GeSi5 (Imm2), +3.6% shear strain between [100] and [001] by DFT (PBEsol) (remark: doubtful: the gap is so narrow that the bands may be inverted) => electron band mass 0.28 mₑ
Hf1 N2 O1 Zr1 (No. 8), (010) in-plane biaxial strain of +3% by DFT-LDA => electron band mass 1.87 mₑ
Al2 Ga1 In5 N8 (No. 8) by r2SCAN meta-GGA => electron band mass 0.12 mₑ
Cd1 Mg2 S4 Zn1 (No. 121) by mBJ => electron band mass 0.30 mₑ